Simulation summary

Ga2 La1 Ni1 Zn1 in Imm2, No. 44
functional: DFT (r2SCAN)
Ni–Ga nearest-neighbor distance: 2.36 angstrom
Ni–Zn nearest-neighbor distance: 2.46 angstrom
La–Ga nearest-neighbor distance: 3.19 angstrom

LaPtF7 in P21/c
functional: DFT (r2SCAN)
lanthanum 5d occupation number per atom: 0.9
occupied La 5d band center relative to the valence band maximum: -3.70 eV
lanthanum 4f occupation number per atom: 0.2
occupied La 4f band center relative to the valence band maximum: -2.90 eV
platinum 5d occupation number per atom: 7.3
occupied Pt 5d band center relative to the valence band maximum: -3.13 eV